Crystal	System	Theory	Remark	DOS at the Fermi level in cation layer 1 [per eV per cation]	DOS at the Fermi level in cation layer 2 [per eV per cation]	DOS at the Fermi level in cation layer 3 [per eV per cation]	DOS at the Fermi level in cation layer 4 [per eV per cation]	DOS at the Fermi level in cation layer 5 [per eV per cation]	DOS at the Fermi level in cation layer 6 [per eV per cation]
short-circuited Ru(0001)/Hf0.5Zr0.5O2(111)/Ru(0001) capacitor with a polar Pca2_1 film	6 cation planes thick, ordered alloy, at +2% biaxial strain, hcp Ru strained to fit the film, abrupt single-domain model, polarization counted from cubic fluorite, planes counted from the interface that the polarization points away from	r2SCAN+rVV10	not checked against measurements	0.10	0.0065	0.00031	0.00042	0.0074	0.13
short-circuited Ir(110)/Hf0.5Zr0.5O2(001)/Ir(110) capacitor with a polar Pca2_1 film	8 cation planes thick, ordered alloy, fcc Ir strained to fit the film, abrupt single-domain model, polarization counted from cubic fluorite, polarized from bottom to top, with one O moved from the film's outermost layer into the electrode at the bottom interface, one per 79 Å², neutral cell, planes counted from the interface that the polarization points away from	r2SCAN+rVV10	not checked against measurements	0.046	0.0033	0.00020	1.3e-05	2.9e-05	0.00039